DFT results

Compound; Symmetry; System; Method; Remark; Result; observed
BaCaO6Ti2; No. 225; biaxial ε∥ = +1%, (110) plane; HSEsol; -; calculated band gap 3.20 eV; -
BiSb; No. 216; -; MS2; -; volume 43.1 Å³/atom; -
FeO3Sb; No. 160; uniaxial [0001] strain of +1.5%; r²SCAN; -; mean electron mass 2.91 m_e; -
Te5Tl2; No. 87; -; PW91; -; lowest optical phonon at the zone centre (negative if imaginary) 23.37 cm⁻¹; -
half-Heusler NbCoSb; F-43m; +2.4% biaxial strain in the (001) plane; vdW-DF2; -; lowest optical phonon at the zone centre (negative if imaginary) 135.4 cm⁻¹; -
MoSeTe; No. 186; -; PET-OMat-S+D3(BJ) (machine-learned potential); without LO-TO splitting; top optical phonon 324 cm-1; -
ordered Hf0.5Zr0.5Se2; No. 119; biaxial ε∥ = +2.25%, (001) plane; PET-OMat-S (machine-learned potential); -; "energy relative to the unstrained cell 14.21 meV/atom; mean in-plane stress, positive in tension 3.576 GPa"; -
Al4Cl7; R-3m; at 4 GPa; GGA-PBEsol; -; mean electron mass 0.84 m_e; -
NbO5V; No. 8; -; r²SCAN; -; "shortest distance from O to its first shell of neighbours 1.583 Å; longest distance from O to its first shell of neighbours 2.168 Å"; -
PSn; No. 194; initial structure: wurtzite; GGA-PBE; -; "density 4.745 g/cm³; mean distance to the nearest neighbour 2.702 Å; lattice constant a 4.680 Å; lattice constant c 5.525 Å; shortest distance from Sn to another atom 2.702 Å"; PSn (GeP type, tetragonal, I4mm): density = 5.68 g/cm³ (high-pressure phase quenched to ambient, powder X-ray diffraction)
O4VW; No. 187; -; PBE+D3(BJ); -; energy of formation -1.98 eV/atom; -
AlAsInSb; No. 160; lattice fixed to that of InGaSbAs; revPBE; -; density of states at the Fermi level 0.027 states/eV per atom; -
Au3Sn; No. 187; -; r²SCAN; -; calculated band gap 0.00 eV; -
NiAs-type PtSn; No. 194; uniaxial [1-100] strain of -1%; GGA-PBEsol; -; "density of states within about 0.2 eV of the Fermi level 0.365 states/eV per atom; mean Fermi velocity 9.651 10⁵ m/s; energy relative to the unstrained cell 0.415 meV/atom; uniaxial stress, positive in tension -0.725 GPa"; -
SnO; Cmc21; -; PBE+D3(BJ); -; longest distance from Sn to its first shell of neighbours 2.423 Å; -
ClFRb2; No. 28; -; HSE06@PBE; -; calculated band gap 6.22 eV; -